DFT results

formula  symmetry  system  theory  result
CdGa4P4S  R3m, #160  biaxially strained by -0.75% in the (10-10) plane  HSE06  unit cell dimension c 48.12 Å; mass density 4.335 g/cm³; average nearest-neighbour interatomic distance 2.361 Å; distance from gallium to the closest atom in its first coordination shell 2.289 Å; first-shell Ga bond distance (max.) 2.372 Å; strain perpendicular to the (10-10) plane 0.465 %
VNi7  P-6m2  -  PBEsol  average volume per atom 10.6 Å³ per atom
InBi2  P6/mmm, #191  uniaxial strain ∥ [1-100]: +0.8%  PBEsol  electronic density of states near the Fermi level (within about 0.2 eV) 0.508 states/eV per atom; energy relative to the unstrained structure 0.113 meV per atom; stress along the uniaxial loading direction (positive for tension) 0.112 GPa
Ta6GaSi  P-6m2, #187  -  LDA  reflectivity R(λ = 589 nm) 57.27 %; index of refraction at 589 nm 3.675; 589 nm extinction coefficient 3.542; index of refraction at 193 nm 1.814; 193 nm extinction coefficient 2.632